Calculations on Ca5Si2N6 (space group C2/c) with DFT (r2SCAN) yield an electron effective mass of 0.52 m_e.